First-principles data

InAl$_{2}$P$_{2}$As [No. 119], (110) plane strained biaxially by -4.5% by evGW@r2SCAN → calculated bandgap energy 1.80 eV
AgIn$_{2}$NiBiSb [No. 5], pressure: 2 GPa by HSE → calculated bandgap energy 0.00 eV
Cs$_{2}$Li$_{3}$I$_{5}$ [No. 12], pressure: 8 GPa by HSE → calculated bandgap energy 4.45 eV
SrAuZn$_{2}$Ge [No. 107] by AM05 → calculated bandgap energy 0.00 eV
HfGeO$_{4}$ (hafnium germanate) [No. 65] by HSE → calculated bandgap energy 3.42 eV
IrPt [No. 51], in the CoPt lattice by HSEsol → calculated bandgap energy 0.00 eV
Sc$_{2}$Zr$_{2}$O$_{7}$ [No. 227] by r²SCAN → calculated bandgap energy 2.33 eV
Hf$_{2}$Si$_{3}$C$_{5}$ [No. 44] by rVV10+SOC → calculated bandgap energy 0.00 eV
Ti$_{3}$In [No. 223] by WC → calculated bandgap energy 0.00 eV
Pb2SrS3 [P-3m1], on the lattice of Ba2SrS3 by HSE → calculated bandgap energy 1.99 eV
Si$_{2}$CGe [No. 156], +2.4% equibiaxial strain in (0001), other strain components zero by HSEsol+SOC → calculated bandgap energy 0.00 eV
MgAl$_{2}$Se$_{4}$ [No. 121], (001) plane strained biaxially by +1.5% by GW (G0W0@r2SCAN) → calculated bandgap energy 3.69 eV
TiNiPd$_{2}$ [No. 123] by HISS → calculated bandgap energy 0.00 eV
KrH$_{2}$ [No. 136] by GW (G0W0@r2SCAN) → calculated bandgap energy 13.36 eV
Ti5VC6 [P-3m1] by rVV10 → calculated bandgap energy 0.00 eV
SnHg$_{3}$Se$_{2}$Te$_{2}$ [No. 42], in the SnPb$_{3}$Se$_{2}$Te$_{2}$ lattice by r²SCAN → calculated bandgap energy 0.00 eV